At the DFT (r2SCAN) level, ZrPd5In4 (space group P4/mmm) shows a lightness in the CIE L*a*b* color space of 77, a CIELAB red-green coordinate a* of 7, a CIE 1976 b* coordinate of 9 and a chroma C* of 11.
According to r²SCAN+U, tetragonal NiRhTeO$_{6}$ (space group P4$_{2}$nm) has a m*$_{DOS}$ (electrons) of 7.4 m_0, a 300 K effective density of conduction-band states N$_{C}$ of 5e+20 cm^-3, a gap to the next-higher conduction band in the same spin channel of 0.00 eV, an energy offset to the CBM of the other spin channel of 0.83 eV, a m$_{h}$* of 2.8 m_0 and a density of states effective mass of holes of 3.1 m_0.
At the DFT (r2SCAN) level, cubic In$_{3}$GaF$_{6}$ (space group Fm-3m) shows a 4p-projected electron count per Ga site in the occupied bands of 0.6, an occupied Ga 4p band center relative to the valence band maximum of -5.74 eV, a 2p-projected electron count per F site in the occupied bands of 5.6 and an occupied F 2p band center relative to the valence band maximum of -4.40 eV.
At the r²SCAN+rVV10 level, monoclinic CsAuP$_{2}$S$_{7}$ (space group C2/c) shows a first-neighbor distance r(P–S) of 1.95 Å, a first-neighbor distance r(Au–S) of 2.36 Å and a first-neighbor distance r(Cs–S) of 3.52 Å.
At the DFT (r2SCAN) level, rhombohedral Au$_{2}$GeBi (space group R-3m) shows an electric field gradient (EFG) V$_{zz}$ at germanium nuclei of 4.90 ×10²¹ V/m², an EFG asymmetry parameter η at the Ge site of 0.00, a modulus of the germanium nuclear quadrupole coupling e²Qq/h of 23.2 MHz, a highest pure quadrupole resonance frequency of germanium of 3.87 MHz, an electric field gradient (EFG) V$_{zz}$ at bismuth nuclei of -4.84 ×10²¹ V/m² and an EFG asymmetry parameter η at the Bi site of 0.00.
At the DFT (r2SCAN) level, triclinic KAsO$_{3}$ (space group P-1) shows an elastic modulus c$_{11}$ of 44.6 GPa, an elastic modulus c$_{12}$ of 14.7 GPa, an elastic modulus c$_{13}$ of 9.7 GPa, an elastic modulus c$_{22}$ of 45.3 GPa, an elastic modulus c$_{23}$ of 8.5 GPa and an elastic modulus c$_{33}$ of 56.1 GPa.
According to DFT (r2SCAN), trigonal CaIrTeO$_{6}$ (space group P-31c) has an electron effective mass m* of 11.00 m_0.
According to hybrid DFT (HSE06), cubic perovskite CsCaF$_{3}$ has a calculated energy gap of 9.24 eV.
At the r²SCAN+U level, trigonal RbNaNpF$_{6}$ (space group P-31c) shows a first-neighbor distance r(Np–F) of 2.17 Å, a first-neighbor distance r(Na–F) of 2.31 Å and a first-neighbor distance r(Rb–F) of 2.84 Å.
At the r²SCAN+rVV10 level, orthorhombic RbYBeTe$_{3}$ (space group Cmcm) shows a calculated lowest direct bandgap including spin-orbit interaction of 1.54 eV.
At the DFT (r2SCAN) level, orthorhombic YNiPb (space group Pnma) shows an E$_{form}$ of -0.50 eV per atom.
According to r²SCAN+U, orthorhombic Ca$_{2}$MnO$_{4}$ (space group Cmce) has a cell volume per atom of 11.5 Å³ per atom.
According to DFT (r2SCAN), tetragonal YZrCu$_{2}$ (space group P4/mmm) has an E$_{form}$ of -0.15 eV per atom.
According to r²SCAN+rVV10, triclinic C$_{12}$H$_{20}$Ca$_{2}$CuN$_{6}$O$_{22}$ (space group P-1) has an E$_{form}$ of -0.89 eV per atom.
At the DFT (r2SCAN) level, LiSc3Pu3S8 (space group R-3m) shows a m*$_{DOS}$ (electrons) of 4.7 m_0, a 300 K effective density of conduction-band states N$_{C}$ of 2.5e+20 cm^-3, a gap to the next-higher conduction band in the same spin channel of 0.00 eV, a m$_{h}$* of 18 m_0, a density of states effective mass of holes of 21 m_0 and a N$_{V}$ (300 K) of 2.5e+21 cm^-3.
At the r²SCAN+U level, monoclinic SrZnCo$_{2}$F$_{8}$ (space group P2/m) shows a first-neighbor distance r(Co–F) of 2.00 Å, a first-neighbor distance r(Zn–F) of 2.01 Å and a first-neighbor distance r(Sr–F) of 2.35 Å.